Computed values

BaGeO2 [Pnma] was studied in r2SCAN+rVV10, where its E_form equals -2.32 eV per atom.

Within r2SCAN with the gap of HSE06, with independent particles, wurtzite-derived Mg2SbN3 (gap: HSE06, wavelength: 193, period: 100, width: 30, height: 150) is found to have a n_film(193 nm) of 2.71 and an optical constant k of the film at 193 nm of 0.96.

Within r2SCAN, Sr2TiTaO6 [I4/m] is found to have a plasma energy (minimum over polarisation directions) of 3.46 eV, an intermediate-to-maximum principal plasma frequency ratio of 0.98, a solar absorptivity of a planar surface of 59 %, a visible light transmittance of a film 200 nm thick of 57 %, a plasmonic figure of merit −ε′/ε″ at 555 nm of 0.00 and a reflectance at 555 nm of 5 %.

Bi3TeO7 [C2221] was studied in G0W0@r2SCAN, where its G0W0 band narrowing at the Fermi level (r2SCAN starting point) equals -10 %, its width of the occupied bands in r²SCAN-based single-shot GW equals 0.64 eV and its Fermi-level renormalisation factor Z from single-shot GW on r²SCAN equals 0.59.

Within r2SCAN, Hf2NbAl [Cmcm] is found to have a bulk modulus B of 127 GPa.

Within r2SCAN+rVV10, Pt3S4 [Fmmm] is found to have a rigidity modulus of 17 GPa and a Young's modulus of 45 GPa.

Within r2SCAN+rVV10, a (201)-oriented Si3B4O12 surface [C2] is found to have a surface formation energy of 0.64 J/m^2.

Within r2SCAN, vanadium(II) oxide (VO) [P63/mmc] (temperature: 300, grain: 2) (remark: without scattering by spins) is found to have a highest principal lattice thermal conductivity (LTC) at 300 K from an r2SCAN phonon BTE calculation of 62.90 W/(m·K), a κL (avg., isotopically pure, 300 K, r2SCAN-BTE) of 61.84 W/(m·K), a lattice thermal conductivity along the a axis at 300 K from the Boltzmann transport equation with r2SCAN of 61.26 W/(m·K), a κL along b at 300 K (r2SCAN, phonon BTE) of 61.26 W/(m·K) and a κph ∥ c (300 K, BTE, r2SCAN) of 62.90 W/(m·K).

Ti6CoBi2 [P-62m] was studied in PBEsol, where its volume per atom equals 17.7 Å^3/atom.

Within r2SCAN, BeAl2C2 [R3m] is found to have a calculated band gap of 1.17 eV.

Within r2SCAN's bands fitted to HSE06's (with spin-orbit coupling), Au2SbAsTe2 [Cc] (temperature: 600, bands: hse06, carriers: electrons, doping: 19) is found to have an electronic band gap used (HSE06 hybrid functional, spin-orbit effects included) of 0.43 eV.

a (100)-oriented Cs2NaP3O9 surface [P213] was studied in r2SCAN (remark: perhaps lowered by a distortion), where its surface formation energy equals 0.24 J/m^2.

Within r2SCAN+rVV10, a (102)-oriented defect chalcopyrite zinc indium telluride surface is found to have a surface formation energy of 0.51 J/m^2.

Within r2SCAN, ScAlTeO6 [P-31c] is found to have a rigidity modulus of 103 GPa and a Young's modulus of 261 GPa.

TlSn2SbTe2 [P-3m1] was studied in r2SCAN, where its calculated band gap equals 0.00 eV.

Sr2TiGeO6 [Fm-3m] was studied in PBE0, where its clamped-ion dielectric permittivity ε(∞) equals 4.37, its lowest zone-center optical phonon frequency equals 84 cm⁻¹ and its highest zone-centre phonon wavenumber with the longitudinal-optical (LO) correction equals 845 cm⁻¹.

W3B2C2 [P63/mmc] was studied in r2SCAN, where its volume per atom equals 10.0 Å^3/atom.

Within HSE06, HgTa3O7F3 [Amm2] is found to have an E_form of -2.63 eV per atom.

CsCuSiTe3 [C2221] was studied in r2SCAN+rVV10, where its calculated density equals 5.00 g/cm3, its decomposition energy (negative if stable) equals 26 meV atom⁻¹ and its E_coh per atom equals 3.34 eV per atom.

Ba2CeThAs4 [Imma] (temperature: 600, bands: hse06, carriers: holes, doping: 19) was studied in phonons at Γ and the response to a field (r2SCAN+rVV10), where its relative permittivity εr (static, AMSET input) equals 30.5 and its effective polar optical phonon energy equals 23 meV.

Within r2SCAN, reidite (zirconium(IV) silicate) [I41/a] is found to have a calculated density of 5.15 g/cm3, a decomposition energy (negative if stable) of 69 meV atom⁻¹ and an E_coh per atom of 6.97 eV per atom. Experiment gives it a density of 5.16 g/cm³ (reidite, scheelite type).

Within r2SCAN, Sr3YO4 [Pm-3m] is found to have an E_form of -2.91 eV per atom.

Within r2SCAN+rVV10, Ba2Ge4Te3Se7 [F-43m] is found to have a rigidity modulus of 15 GPa and a Young's modulus of 37 GPa.

Within r2SCAN, LaGaGeO5 [P-1] is found to have a rigidity modulus of 51 GPa and a Young's modulus of 136 GPa.

Within Boltzmann equation in PET-MAD, on a structure that the potential relaxed and DFT didn't, Ba3Al2O6 [Pnnm] (temperature: 600) is found to have an average phonon linewidth-to-frequency ratio at 600 K from the Boltzmann transport equation with a machine-learned interatomic potential of 15.70 %.

Within r2SCAN, SrGe3Si4 [P-3m1] is found to have a volume per atom of 22.4 Å^3/atom.

Ca6CBi2 [Fm-3m] (temperature: 300) was studied in Boltzmann equation in PBEsol, where its mean frequency-normalised phonon broadening at 300 K from Boltzmann transport with the PBEsol functional equals 2.39 % and its relative contribution of phonon coherences to the lattice thermal conductivity at 300 K (BTE, PBEsol) equals 6.82 %.

a (001)-oriented BeCd2ZnAs8 surface [C222] was studied in r2SCAN+rVV10, where its surface formation energy equals 0.54 J/m^2.

CaMg2Se3 [P-3m1] was studied in r2SCAN+rVV10, where its volume per atom equals 22.0 Å^3/atom.

Within HSE06, MgZn4Te5 [P3m1] is found to have a calculated band gap of 2.29 eV.

Within r2SCAN, a (100)-oriented Er2HfS5 surface [C2/m] (remark: 4f levels left out) is found to have an E_vac − E_VBM of 6.36 eV.

Within r2SCAN, LiMgO [P-3m1] is found to have a plasma energy (minimum over polarisation directions) of 2.44 eV, an intermediate-to-maximum principal plasma frequency ratio of 1, a solar absorptivity of a planar surface of 37 %, a visible light transmittance of a film 10 nm thick of 69 %, a plasmonic figure of merit −ε′/ε″ at 633 nm of 0.08 and a reflectance at 633 nm of 68 %.